ruthenium(IV) oxide (RuO₂) in P4₂/mnm, interstitial carbon (Cᵢ) diffusion, least favorable direction for diffusion, contained in the (001) plane by RPBE + harmonic transition-state theory on rescaled r²SCAN geometries and vibrations (remark: not checked against measurements; run without spin, though r2SCAN would give the crystal moments; one hop wasn't confirmed by a DFT saddle, so a barrier may be higher; most of the impurity would be trapped at vacancies, so a measured diffusivity would be lower) -> log10 of the diffusivity in m²/s (100 °C) -20.8, log10 of the diffusivity in m²/s (400 °C) -14.5, log10 of the diffusivity in m²/s (800 °C) -11.6, activation energy of diffusion (Arrhenius slope at 400 °C) 1.04 eV, log10 of the diffusion prefactor D0 in m²/s (400 °C) -6.7